r²SCAN run on BaSi (space group Cmcm, #63) (remark: without LO-TO splitting) finished: highest phonon wavenumber at q = 0 (without LO–TO splitting) = 329 1/cm
r²SCAN run on Al2BP3 (space group P3m1), +3% uniaxial strain along [0001], other dimensions held finished: average nearest-neighbor distance = 2.194 Å, smallest first-neighbour distance of boron = 2.005 Å, longest B–neighbour distance in the first coordination sphere = 2.207 Å